Mn2Au3 in No. 12
functional: r2SCAN meta-GGA
total magnetic moment per atom: 0.00 μB/atom

Zn4CrSe5 in No. 8
functional: r2SCAN meta-GGA
total magnetic moment per atom: 0.40 μB/atom